First-principles data

BaMnSb2 in I4/mmm, +0.75% uniaxial strain along [110] | DFT-PBE | mean ε_trans: -0.181 %